[one-shot HSE06 on r²SCAN+rVV10 orbitals and geometries] a free-standing (110) film of 4 cation layers cut from α-PbO2-type (Pbcn) TiO2, indexed on a 4.5 × 5.5 × 4.9 Å cell, bare (remark: not checked against measurements; these methods wrongly put other TiO2 phases below rutile): energy relative to bulk rutile (P42/mnm) = 263.1 meV per cation, bulk energy of the corresponding polymorph with respect to rutile (P42/mnm) = -8.7 meV per cation